Computed values

Li2ZrBr6 (space group P-31m)
functional: r²SCAN+rVV10
mean atomic volume: 26.6 Å³/atom

Y3Ag5 (space group P-62m)
functional: DFT (r2SCAN)
reflectance at a wavelength of 450 nm: 53 %
reflectance at a wavelength of 550 nm: 55 %
reflectance at a wavelength of 633 nm: 53 %
reflectance at a wavelength of 650 nm: 53 %

Na2SbB3O8 (space group P21/c)
functional: r²SCAN shifted to the HSE06 gap
optical absorption edge at 1 μm⁻¹ (direct transitions only): 6.26 eV
calculated absorption edge offset above Eg: 0.41 eV
optical absorption edge at 10 μm⁻¹ (direct transitions only): 6.77 eV
α_direct at λ = 589 nm: 0.00 per μm
ideal solar cell efficiency for a 0.5 μm thick absorber with direct absorption only: 0.0 %

Cu2ZnSiTeSe3 (space group Cm)
functional: DFT (r2SCAN)
C46: -0.8 GPa